[DFT (r2SCAN)] Al3Pd2Sr (P6/mmm): formation energy = -0.75 eV per atom
[DFT (r2SCAN)] Ti5VSb2 (P-4m2): formation energy = -0.40 eV per atom
[DFT (r2SCAN)] La2PdPtSn4 (Amm2): formation energy = -0.89 eV per atom
[DFT (r2SCAN)] FeIr6V (P4/mmm): formation energy = -0.32 eV per atom
[r2SCAN+rVV10] C15H21BrO2 (P21): formation energy = -0.19 eV per atom
[DFT (r2SCAN)] Ti4Zr3 (P63/m): formation energy = 0.06 eV per atom
[DFT (r2SCAN)] Pd2Sr5 (C2/c): formation energy = -0.40 eV per atom
[r2SCAN+rVV10] C9H13CuIN9S3 (P-1): formation energy = -0.01 eV per atom
[DFT (r2SCAN)] CoCr2Ir9 (P4/mmm): formation energy = -0.15 eV per atom
[DFT (r2SCAN)] AsLi2NaS4 (I-42m): formation energy = -0.96 eV per atom
[DFT (r2SCAN)] W2RuPt (P4/mmm): formation energy = -0.15 eV per atom
[DFT (r2SCAN)] Ba4YCu3O9 (Pm-3n): formation energy = -2.27 eV per atom
[r2SCAN+rVV10] C9H18ClNO2 (P21): formation energy = -0.34 eV per atom
[DFT (r2SCAN)] B6CrZr2 (P6/mmm): formation energy = -0.75 eV per atom
[DFT (r2SCAN)] Co2Zn2Ge (P4/mbm): formation energy = 0.05 eV per atom
[r2SCAN+rVV10] Cs4P2PdSe8 (P21/c): formation energy = -0.90 eV per atom
[r2SCAN+rVV10] Tl2TeBr6 (P4/mnc): formation energy = -0.68 eV per atom
[r2SCAN+U+rVV10] Br6Fe2Na (C2): formation energy = -0.90 eV per atom
[DFT (r2SCAN)] Ra2CaC6O6N6 (R-3): formation energy = -1.36 eV per atom
[DFT (r2SCAN)] Cu3F4H2O2 (P21/c): formation energy = -1.46 eV per atom
[DFT (r2SCAN)] In2MgPd9 (P4/mmm): formation energy = -0.47 eV per atom
[DFT (r2SCAN)] Ir2NaO8Rb3 (C2/m): formation energy = -1.16 eV per atom
[DFT (r2SCAN)] Al2BaO8Ti2 (P-3): formation energy = -3.30 eV per atom
[DFT (r2SCAN)] Y5NbN6 (C2/m): formation energy = -1.81 eV per atom